{"formula": "reaction of BCl3 with (CH3)3CNH2 to form BCl2NHC(CH3)3 and HCl in the gas phase", "xc": "PW6B95-D3(BJ)//ωB97X-D3(BJ)", "enthalpy of reaction at 298 K [kJ mol⁻¹]": -56.2}
{"formula": "gas-phase ligand exchange WO2Cl2 + (CH3)3CNH2 → WO2((CH3)3CNH)Cl + HCl", "xc": "r2SCAN-D4//ωB97X-D3(BJ)", "remark": "the same calculation in ωB97M-V missed its lab check on transition metals' reaction enthalpies", "enthalpy of reaction at 298 K [kJ mol⁻¹]": 14.9}
{"formula": "gas-phase reaction Cu[MeC(NMe)2] + OH → Cu(CH3NC(CH2)NCH3) + H2O", "case": "Me-amd: N,N'-dimethylacetamidinate", "xc": "PBE0-D3(BJ)//ωB97X-D3(BJ)", "remark": "the same calculation in ωB97M-V missed its lab check on transition metals' reaction enthalpies", "enthalpy of reaction at 298 K [kJ mol⁻¹]": -89.4}
{"formula": "reaction of In(CH3O)Cl2 with CH3OH to form In(CH3O)2Cl and HCl in the gas phase", "xc": "PBE0-D3(BJ)//ωB97X-D3(BJ)", "enthalpy of reaction at 298 K [kJ mol⁻¹]": 87.8}
{"formula": "vapor-phase conversion of ScHBr2 and SiH4 into ScH2Br and SiH3Br by exchange of ligands", "xc": "ωB97M-V//ωB97X-D3(BJ)", "remark": "not checked against measurements", "enthalpy of reaction at 298 K [kJ mol⁻¹]": 139.2, "ΔG_rxn (100 °C, 1 bar) [kJ mol⁻¹]": 133.8, "ΔG_rxn (200 °C, 1 bar) [kJ mol⁻¹]": 131.8, "ΔG_rxn (300 °C, 1 bar) [kJ mol⁻¹]": 129.7, "ΔG_rxn (400 °C, 1 bar) [kJ mol⁻¹]": 127.5}
{"formula": "gas-phase ligand exchange NiCl2 + Si(CH3)3(N(CH3)2) → Ni(N(CH3)2)Cl + SiCl(CH3)3", "xc": "PW6B95-D3(BJ)//ωB97X-D3(BJ)", "remark": "not checked against measurements", "enthalpy of reaction at 298 K [kJ mol⁻¹]": -4.1}
{"formula": "gas-phase reaction between SiH2I2 and GeH2 yielding the insertion product GeH3SiHI2", "xc": "r2SCAN-D4//ωB97X-D3(BJ)", "enthalpy of reaction at 298 K [kJ mol⁻¹]": -199.6}
{"formula": "reaction of Hf(OH)3Cl with H2O to form Hf(OH)4 and HCl in the gas phase", "xc": "PW6B95-D3(BJ)//ωB97X-D3(BJ)", "remark": "the same calculation in ωB97M-V missed its lab check on transition metals' reaction enthalpies", "enthalpy of reaction at 298 K [kJ mol⁻¹]": 40.8}